Task: estimate the r2SCAN-L result for Hf3W2C5 in R-3m, No. 166.
Answer: near-Fermi-level density of states (DOS, window half-width ≈ 0.2 eV) 0.331 states/eV per atom

Task: estimate the DFT-r2SCAN result for ZrPdF6 in R-3, No. 148 (P = 6 GPa).
Answer: near-Fermi-level density of states (DOS, window half-width ≈ 0.2 eV) 1.100 states/eV per atom

Q: What does DFT-HSE06 give for Fe2Si8As3P5 in P1, No. 1 (P1 ordered phase, 58% dissimilar pairs)?
A: The calculated direct band gap is 1.986 eV.

Q: What does SCAN give for Ga2Ba3O6 in I4/mmm, No. 139 (P = 5 GPa)?
A: The conduction-band effective mass is 0.40 m₀.

Task: estimate the PBEsol+D3 result for HgCu2GeOTe3 in Cm, No. 8.
Answer: calculated Eg 0.00 eV

Task: estimate the PBEsol+D3(BJ) result for C4H15B11Br6Sn in P-1, No. 2 (remark: doubtful).
Answer: hole effective mass (harmonic mean over directions) 2.841 m₀

Q: What does MS-PBEl give for PbCu2Te3 in Imm2, No. 44?
A: The near-Fermi-level density of states (DOS, window half-width ≈ 0.2 eV) is 0.532 states/eV per atom.

Task: estimate the WC result for SnZnP14 in Pnma, No. 62 ([010] axis strained uniaxially by +1.5%).
Answer: volume per atom 19.5 Å³/atom

Task: estimate the DFT-PBEsol result for ZrCo6P4 in P-6m2 (-1.2% biaxial strain in the (10-10) plane).
Answer: near-Fermi-level density of states (DOS, window half-width ≈ 0.4 eV) 0.658 states/eV per atom, E_strained − E_unstrained 4.673 meV atom⁻¹ and mean in-plane normal stress in the tension-positive convention -5.614 GPa

Task: estimate the MACE-MPA-0 (machine-learned potential) result for Nb4Cr in I4/m, No. 87.
Answer: C44 4.84 GPa and Poisson's ratio (Hill) 0.442

Q: What does DFT-HSE06 give for Pt2Nb3W3 in Pmm2, No. 25?
A: The near-Fermi-level density of states (DOS, window half-width ≈ 0.2 eV) is 0.721 states/eV per atom, the Voigt–Reuss–Hill shear modulus is 107.4 GPa, the VRH Young's modulus is 284.4 GPa, the Poisson's ratio (Hill) is 0.323, the polycrystalline longitudinal elastic wave velocity vl is 5.145 km s⁻¹ and the isotropic aggregate VS is 2.629 km s⁻¹.

Q: What does SOGGA give for Bi2Sc2Cs2S in I4/mmm, No. 139?
A: The near-Fermi-level density of states (DOS, window half-width ≈ 0.2 eV) is 0.309 states/eV per atom.